crystal  space group  system  functional  remark  formation energy from the elements [eV atom⁻¹]
KSeO4F  P-1  -  r²SCAN  doubtful: it includes the strain energy of another functional's geometry  -0.94
MnAlTe4  P2/m  sheet, 1 layer  mBEEF  doubtful: it includes the strain energy of another functional's geometry  -0.31
Ag5F4Br  I4/m  -  WC  -  -0.87
ScZn2  P63/mmc  -  optPBE-vdW  doubtful: it includes the strain energy of another functional's geometry  -0.33